Computed values

PtAu<sub>2</sub>Sn<sub>4</sub> (space group C2/m) | r2SCAN+rVV10 | G 33 GPa | Young's modulus E 88 GPa
IrAl<sub>15</sub>Bi<sub>8</sub>As<sub>8</sub> (space group C2) | r2SCAN+rVV10 | G 31 GPa | Young's modulus E 79 GPa